{"formula": "Li13Pd3", "sg": "P4/mmm", "xc": "r2SCAN", "formation energy per atom [eV atom⁻¹]": -0.2}
{"formula": "CsIn4I5", "sg": "#166", "xc": "r2SCAN+rVV10", "formation energy per atom [eV atom⁻¹]": -0.7}
{"formula": "Ni2GeSi", "sg": "#11", "xc": "r2SCAN", "magnetic moment [μ_B/atom]": 0.0}
{"formula": "Ti2V3P3", "sg": "P63/mcm", "xc": "r2SCAN", "mass per unit volume [g/cc]": 5.30, "signed distance to the hull of all other phases (positive above) [meV atom⁻¹]": 194, "cohesive energy [eV atom⁻¹]": 5.12, "DOS(EF) [per eV per atom]": 0.54}
{"formula": "Cr3AsS7", "sg": "R3", "xc": "r2SCAN", "magnetic moment [μ_B/atom]": 0.8}
{"formula": "TlTaWO6", "sg": "Imma", "xc": "r2SCAN", "mass per unit volume [g/cc]": 7.96, "signed distance to the hull of all other phases (positive above) [meV atom⁻¹]": 19, "cohesive energy [eV atom⁻¹]": 6.33}
{"formula": "BiSb2I2", "sg": "C2/m", "xc": "r2SCAN+rVV10", "magnetic moment [μ_B/atom]": 0.0}
{"formula": "Cu2Hg4S5", "sg": "#38", "xc": "r2SCAN", "computed band gap [eV]": 1.0}
{"formula": "KAgTe", "sg": "#187", "xc": "HSEsol", "average volume per atom [Å^3/atom]": 32}
{"formula": "GaAl(BO3)2", "sg": "C2", "xc": "HSE06", "computed smallest direct band-gap energy Eg,dir [eV]": 7.02}
{"formula": "Sc(SO4)Br", "sg": "#129", "xc": "G0W0 with the Bethe-Salpeter equation (from r2SCAN)", "G0W0-BSE energy of the first direct exciton [eV]": 5.39, "computed electron–hole binding energy counted in the optical gap E_opt [eV]": 1.63}
{"formula": "BaFeSiO4", "sg": "#4", "xc": "r2SCAN+U", "computed band gap [eV]": 2.1}